{"compound": "one Cu atom on free-standing monolayer h-BN with a single N vacancy", "method": "r²SCAN+rVV10", "remark": "this method missed its lab check", "Eb at the lowest-energy site, relative to the free atom (positive = bound) [eV]": 2.97, "ΔETS for atom permeation, referenced to the gas-phase atom [eV]": -0.79, "adsorption energy at the most stable site relative to bulk Cu, negative if more stable than the bulk [eV]": 1.17, "saddle-point energy for Cu permeation through the sheet, relative to bulk Cu [eV]": 3.35, "energy of the most strongly bound site measured from the adatom state on the pristine sheet [eV]": -2.39, "energy change from an adatom on the pristine sheet to the transition state for crossing the sheet [eV]": -0.21}
{"compound": "W adatom on a free-standing 1T-HfSe2 monolayer containing a single top-layer Se vacancy", "method": "rev-vdW-DF2 on r²SCAN+rVV10 geometries", "remark": "the same calculation in r2SCAN+rVV10 missed its lab check", "Eb at the lowest-energy site, relative to the free atom (positive = bound) [eV]": 5.17, "energy of the most strongly bound site measured from the adatom state on the pristine sheet [eV]": -0.25}
{"compound": "one Ti atom on a free-standing h-BN sheet, one layer thick, with a 21.8° grain boundary built from 5-7 dislocation cores with N-N bonds", "method": "HSE06+rVV10 on r²SCAN+rVV10 geometries", "remark": "the same calculation in r2SCAN+rVV10 missed its lab check", "Eb at the lowest-energy site, relative to the free atom (positive = bound) [eV]": 2.96, "energy of the most strongly bound site measured from the adatom state on the pristine sheet [eV]": -2.27}
{"compound": "one Ag atom on a free-standing 1H-WS2 sheet with a WS3 vacancy complex cut from the top side, three S neighbours of the missing W being absent", "method": "HSE06+rVV10 on r²SCAN+rVV10 geometries", "remark": "the same calculation in r2SCAN+rVV10 missed its lab check", "Eb at the lowest-energy site, relative to the free atom (positive = bound) [eV]": 2.48, "ΔETS for atom permeation, referenced to the gas-phase atom [eV]": -1.99, "energy of the most strongly bound site measured from the adatom state on the pristine sheet [eV]": -1.91, "energy change from an adatom on the pristine sheet to the transition state for crossing the sheet [eV]": -1.43}